First-principles data

With LDA, we obtain for the alpha-bismuth (11-20) surface (13.7 Å thin film) (remark: doubtful: it includes the strain energy of another functional's geometry) a γ_surf of 0.54 J/m2. In the lab, Bi (phase not stated) shows a mean surface energy of 0.55 J/m² (523 K).